First-principles data

3C-SiC, La$_\text{Si}$, charge state -1 by r2SCAN + T-matrix (remark: not checked against measurements; the defect's scattering is probably a little low; a charged defect's resonance can depend on the cell's size) -> lowest-lying phonon scattering resonance frequency, phase-shift derived, sharp or broad 3.2 THz